Within one-shot HSE06 on r2SCAN+rVV10 orbitals and geometries, a freestanding (010)-oriented antipolar Pbca ZrO2 thin film with a thickness of 6 cation layers (indexed on a 10.1 × 5.3 × 5.1 Å cell, with 2 H2O taken up on each face per 51 Å² cell) (remark: this method missed its lab check; sensitive to the arrangement of H; the k-mesh can miss a band edge) is found to have an average bulk-referenced IP of the two surfaces of 7.97 eV.